Task: estimate the r²SCAN result for an O atom (bonded to 2 Ga and 1 Zn; 2.69 Å from the defect) at interstitial H (charge -1; as H on metal; nearest metals Ga at 1.6 Å, Zn at 2.0 Å, Ga at 2.8 Å, In at 3.0 Å and Ga at 3.3 Å) in am-InGaZnO4 (remark: not checked against measurements; a learned potential made the glass; usually not the lowest form at this charge; includes a lasting rearrangement of the glass; without the cell's charged background, about 0.2 eV higher per unit of positive charge; with the core hole its sign may differ).
Answer: initial-state O 1s binding-energy shift (relative to its element's mean in the defect-free film) 0.07 eV and initial-state O 1s binding-energy shift (relative to the same atom without the defect) -0.02 eV